Calculated properties

| formula | space group | theory | remark | highest optical phonon frequency at Γ [cm^-1] |
|---|---|---|---|---|
| Cs3ReO4 | I-42m | DFT (PBEsol) | without LO-TO splitting | 839 |